Simulation summary

r²SCAN, quasi-harmonic to first order predicts that tetragonal LaOsRuSi2 (I-4m2) has a r²SCAN linear thermal expansion coefficient α_c at 300 K of 12.0 ppm/K.
r²SCAN, quasi-harmonic to first order predicts that rhombohedral Au2C2Ti3 (R-3m) has a r²SCAN linear thermal expansion coefficient α_c at 300 K of 12.4 ppm/K.